First-principles data

crystal & space group & system & method & remark & average electron effective mass [m₀] & lab value \\
\hline
KScCd2F8 & Cm & - & WC & - & 0.72 & - \\
BaSr$_{2}$Ti$_{3}$O$_{9}$ & P$\bar{3}$m1 & -1% biaxial strain in the (0001) plane & PBE & - & 0.58 & - \\
Al₂LuYO₆ & P3̄m1, #164 & - & PBE & - & 0.38 & - \\
SnSi$_{2}$O$_{6}$ & C222 & - & PBEsol & - & 0.65 & - \\
BaSrO2 & R-3m & -3% biaxial strain in the (0001) plane & PBE & - & 0.50 & - \\
Sc$_{2}$AlIn$_{3}$N$_{6}$ & C2/m & - & LDA & doubtful & 0.57 & - \\
α-GaAsO4 & P3121 & +2% biaxial strain in the (0001) plane, other dimensions held & PBE & - & 0.45 & - \\
Pb$_{2}$STe & C2/m & - & PBE & - & 0.39 & - \\
SrZnTe2 & P3m1 & at 0.5 GPa & LDA & - & 0.09 & - \\
HfZrS4 & - & sheet & PBEsol & doubtful & 0.45 & - \\
InAlSb$_{2}$ & P$\bar{4}$m2 & +2% biaxial strain in the (110) plane & revTPSS & - & 0.04 & - \\
ZnV2O6 & C2 & - & LDA & doubtful: this method may have relaxed the cell to another structure than the given one & 3.71 & - \\
B1 RbBr & - & - & LDA & - & 0.36 & - \\
Ga$_{5}$AlP$_{2}$As$_{4}$ & R3 & at 4 GPa & PBEsol+D3 & - & 0.15 & - \\
SnSi$_{7}$C$_{8}$ & R3m & +1.2% shear strain between [0001] and [1-100] & PBEsol & doubtful & 0.46 & - \\
Sc$_{2}$Ge$_{2}$Te$_{5}$ & P$\bar{3}$m1 & - & rev-vdW-DF2 & - & 0.50 & - \\
InGa$_{3}$P$_{4}$ & R3m & +1.6% biaxial strain in the (11-20) plane & r²SCAN+rVV10 & - & 0.12 & - \\
zinc blende GaP & - & - & r2SCAN & - & 0.30 & electron mass = 0.25 m_e (n-type, cyclotron mass, B along [100], pulsed-field cyclotron resonance) \\
Ga$_{3}$PAs$_{2}$ & P3m1 & - & PBEsol & - & 0.03 & - \\
SnIn2GeO6 & R3 & - & PBEsol & - & 0.55 & - \\
MgZnO$_{2}$ & P3m1 & -1.5% uniaxial strain along [0001] & PBEsol & - & 0.26 & - \\
PbSe$_{2}$O$_{5}$ & P2$_{1}$/c & -1.5% uniaxial strain along [010] & r2SCAN & - & 1.66 & - \\
YTaO4 & P-4m2 & - & PBEsol & doubtful & 0.65 & - \\
YSc$_{2}$Al$_{2}$N$_{5}$ & Immm & - & PBEsol & - & 0.31 & - \\